Simulation summary

| Crystal | Symmetry | Functional | Remark | Energy relative to the composition-weighted average of WMoSe₄ and WMoS₄ in their P-6m2 forms [meV per atom] |
|---|---|---|---|---|
| ordered W₀.₅Mo₀.₅Se₀.₅S₁.₅ | P3m1 | LDA (VWN) | doubtful: it includes the strain energy of another functional's geometry | -1.546 |